First-principles data

Compound & Case & Theory & Remark & d(P–N) of the new bond in the product [Å] \\
\hline
amorphous Si3N4 with 4.3 NH2 and 4.3 NH per nm² & reaction N-H* + PH2(tBu) → N-PH(tBu)* + H2 (PH2(tBu) = (tert-butyl)phosphine), 1.16 nm² cell & r2SCAN+rVV10 & its edge-sharing tetrahedra may be unusually reactive; one patch of a glass that a learned potential made; the slab has a lower form & 1.71 \\